Simulation summary

[rev-vdW-DF2] the reaction Rh(CH2CHCH2)2(CH2CHCH)* → Rh(CH2CHCH2)2* + CH2CHCH* on Rh(211) (remark: the saddle is mainly another motion than the bond's breaking): d(Rh–C) at the transition state for the bond being cleaved = 2.80 angstrom, ν_imag of the transition state (magnitude, slab frozen) = 130 cm⁻¹, net Bader charge of the adsorbate at the transition state = -0.50 e, ZPE correction to the forward barrier = -0.03 eV
[rev-vdW-DF2] the reaction Rh(Me-amd)(CO)* → Rh(Me-amd)* + CO* on Al/Rh-terminated RhAl(110), Me-amd: N,N'-dimethylacetamidinate: d(Rh–C) at the transition state for the bond being cleaved = 2.63 angstrom, ν_imag of the transition state (magnitude, slab frozen) = 121 cm⁻¹, net Bader charge of the adsorbate at the transition state = -1.66 e, ZPE correction to the forward barrier = -0.05 eV